DFT results

Task: estimate the rVV10 result for tetradymite Bi2Te2S ([11-20]–[0001] shear strain: +1.2%).
Answer: strain energy per atom 0.297 meV atom⁻¹ and shearing stress 0.242 GPa